DFT results

Cs2CeI4Cl2 in C2/m by r2SCAN+rVV10 shifted to the HSE06 gap -> computed absorption onset relative to the band gap 0.29 eV, direct absorption edge (α = 10 μm⁻¹) 2.39 eV, direct absorption coefficient at 589 nm 0.037 per μm, limiting efficiency of a 0.5-micrometre-thick solar cell based on the direct absorption spectrum 16.7 %
Pb3S2Cl2 in C2/m by r2SCAN+rVV10 shifted to the HSE06 gap -> computed absorption onset relative to the band gap 0.46 eV, direct absorption edge (α = 10 μm⁻¹) 3.33 eV, direct absorption coefficient at 589 nm 0.00 per μm, limiting efficiency of a 0.5-micrometre-thick solar cell based on the direct absorption spectrum 7.9 %
PdBrCl in P2_1/c by r2SCAN+rVV10 shifted to the HSE06 gap -> computed absorption onset relative to the band gap 0.09 eV, direct absorption edge (α = 10 μm⁻¹) 2.36 eV, direct absorption coefficient at 589 nm 0.00 per μm, limiting efficiency of a 0.5-micrometre-thick solar cell based on the direct absorption spectrum 15.0 %
CsSnPS4 in Pnma by r2SCAN+rVV10 shifted to the HSE06 gap -> computed absorption onset relative to the band gap 0.05 eV, direct absorption edge (α = 10 μm⁻¹) 3.39 eV, direct absorption coefficient at 589 nm 0.00 per μm, limiting efficiency of a 0.5-micrometre-thick solar cell based on the direct absorption spectrum 10.2 %
PtAgTlH6 in P312 by r2SCAN shifted to the HSE06 gap -> computed absorption onset relative to the band gap 1.59 eV, direct absorption edge (α = 10 μm⁻¹) 3.35 eV, direct absorption coefficient at 589 nm 0.00 per μm, limiting efficiency of a 0.5-micrometre-thick solar cell based on the direct absorption spectrum 1.4 %
SrSnS2 in Pmc2_1 by r2SCAN+rVV10 shifted to the HSE06 gap -> computed absorption onset relative to the band gap 0.11 eV, direct absorption edge (α = 10 μm⁻¹) 1.96 eV, direct absorption coefficient at 589 nm 12 per μm, limiting efficiency of a 0.5-micrometre-thick solar cell based on the direct absorption spectrum 25.5 %
Li3Ce3PaSe8 in R-3m by r2SCAN+rVV10 shifted to the HSE06 gap -> computed absorption onset relative to the band gap 0.13 eV, direct absorption edge (α = 10 μm⁻¹) 3.90 eV, direct absorption coefficient at 589 nm 6.0 per μm, limiting efficiency of a 0.5-micrometre-thick solar cell based on the direct absorption spectrum 23.9 %
K2Mg2AsP in P4mm by r2SCAN+rVV10 shifted to the HSE06 gap -> computed absorption onset relative to the band gap 0.09 eV, direct absorption edge (α = 10 μm⁻¹) 3.27 eV, direct absorption coefficient at 589 nm 0.00 per μm, limiting efficiency of a 0.5-micrometre-thick solar cell based on the direct absorption spectrum 14.1 %
Ca2ScAlSe5 in Cmc21 by r2SCAN shifted to the HSE06 gap -> computed absorption onset relative to the band gap 0.48 eV, direct absorption edge (α = 10 μm⁻¹) 3.50 eV, direct absorption coefficient at 589 nm 0.00 per μm, limiting efficiency of a 0.5-micrometre-thick solar cell based on the direct absorption spectrum 6.1 %
LiBiOS in Pca2_1 by r2SCAN shifted to the HSE06 gap with spin–orbit coupling -> computed absorption onset relative to the band gap 0.04 eV, direct absorption edge (α = 10 μm⁻¹) 0.94 eV, limiting efficiency of a 0.5-micrometre-thick solar cell based on the direct absorption spectrum 24.9 %
BaHfSe3 in P-1 by r2SCAN+rVV10 shifted to the HSE06 gap -> computed absorption onset relative to the band gap 0.03 eV, direct absorption edge (α = 10 μm⁻¹) 1.41 eV, limiting efficiency of a 0.5-micrometre-thick solar cell based on the direct absorption spectrum 19.6 %
HgSn2I4 in R-3m by r2SCAN+rVV10 shifted to the HSE06 gap -> computed absorption onset relative to the band gap 0.33 eV, direct absorption edge (α = 10 μm⁻¹) 2.89 eV, direct absorption coefficient at 589 nm 0.25 per μm, limiting efficiency of a 0.5-micrometre-thick solar cell based on the direct absorption spectrum 14.6 %
Rb3Ac3PaSe8 in R-3m by r2SCAN+rVV10 shifted to the HSE06 gap -> computed absorption onset relative to the band gap 1.93 eV, direct absorption edge (α = 10 μm⁻¹) 4.42 eV, direct absorption coefficient at 589 nm 0.00 per μm, limiting efficiency of a 0.5-micrometre-thick solar cell based on the direct absorption spectrum 5.9 %
Rb2VCl5F in I4mm by r2SCAN+U+rVV10 shifted to the HSE06 gap -> computed absorption onset relative to the band gap 0.26 eV, direct absorption edge (α = 10 μm⁻¹) 3.33 eV, direct absorption coefficient at 589 nm 0.00 per μm, limiting efficiency of a 0.5-micrometre-thick solar cell based on the direct absorption spectrum 4.4 %
EuHfS3 in Pnma by r2SCAN shifted to the HSE06 gap -> computed absorption onset relative to the band gap 0.11 eV, direct absorption edge (α = 10 μm⁻¹) 1.43 eV, direct absorption coefficient at 589 nm 24 per μm, limiting efficiency of a 0.5-micrometre-thick solar cell based on the direct absorption spectrum 30.6 %
Sr2Mg2As3 in C2/m by r2SCAN+rVV10 shifted to the HSE06 gap -> computed absorption onset relative to the band gap 0.51 eV, direct absorption edge (α = 10 μm⁻¹) 2.22 eV, direct absorption coefficient at 589 nm 7.5 per μm, limiting efficiency of a 0.5-micrometre-thick solar cell based on the direct absorption spectrum 21.8 %